First-principles data

| crystal | case | method | remark | electronic reaction energy [eV] | reaction free energy with each gas at 1 bar (200 °C) [eV] | reaction free energy with each gas at 1 bar (300 °C) [eV] | reaction free energy with each gas at 1 bar (400 °C) [eV] |
|---|---|---|---|---|---|---|---|
| PtF6(g) + 3 HCHO(g) → Pt(s) + 3 CO(g) + 6 HF(g) | - | optB88-vdW//rev-vdW-DF2 | this method missed its lab check, putting depositions too far uphill | -7.16 | -10.58 | -11.27 | -11.96 |
| reaction 3 MoH2Cp2(g) + SiCl4(g) + 14 H2(g) → Mo3Si(s) + 15 C2H4(g) + 4 HCl(g) | - | rev-vdW-DF2 | this method missed its lab check, putting depositions too far uphill | 1.66 | 0.27 | -0.42 | -1.05 |
| the reaction 40/13 ZrAl3(s) + Zr(N(CH3)2)4(g) → 17/13 Al4C3(s) + 4 AlN(s) + 53/13 ZrC(s) + 12 H2(g) | - | r²SCAN+rVV10//rev-vdW-DF2 | this method missed its lab check, putting depositions too far uphill | -10.88 | -18.72 | -19.79 | -20.89 |
| reaction Ir(acac)(CO)2(g) + 27/2 O3(g) → Ir(s) + 7 CO2(g) + 27/2 O2(g) + 7/2 H2O(g) | acac: acetylacetonate | r²SCAN+rVV10//rev-vdW-DF2 | this method missed its lab check, putting depositions too far uphill | -52.63 | -58.78 | -60.10 | -61.39 |
| reaction 27 HfSi(s) + Hf(CH3O)(MeCp)2(CH3)(g) → 27/2 HfSi2(s) + 1/2 HfO2(s) + 14 HfC(s) + 10 H2(g) | - | rev-vdW-DF2 | this method missed its lab check, putting depositions too far uphill | -8.30 | -15.60 | -16.57 | -17.59 |
| reaction Cu(hfac)(cod)(g) + Al(CH3CH(CH2)CH3)3(g) → CuAl(s) + cod(g) + 1/3 CH3C(CH2)CH3(g) + 14/3 CH2CCH2(g) + 5/3 CO(g) + 1/3 H2O(g) + 6 HF(g) | cod: 1,5-cyclooctadiene, hfac: hexafluoroacetylacetonate | r²SCAN+rVV10//rev-vdW-DF2 | this method missed its lab check, putting depositions too far uphill | 10.87 | 0.80 | -1.08 | -2.96 |
| reaction Ta(CH3O)5(g) + 9/2 Al(CH3)3(g) → Al3Ta(s) + 3/2 Al(CH3O)(CH3)2(g) + 7/2 CO(g) + 21/2 CH4(g) | - | optB88-vdW//rev-vdW-DF2 | this method missed its lab check, putting depositions too far uphill | 0.34 | -5.24 | -6.32 | -7.37 |
| reaction 2 Ta(CH3)3Cl2(g) + 13/4 [AlH(CH3)2]2(g) → Ta2Al(s) + 3/2 Al(CH3)3(g) + 4 Al(CH3)2Cl(g) + 13/2 CH4(g) | - | optB88-vdW//rev-vdW-DF2 | this method missed its lab check, putting depositions too far uphill | -4.84 | -8.68 | -9.53 | -10.36 |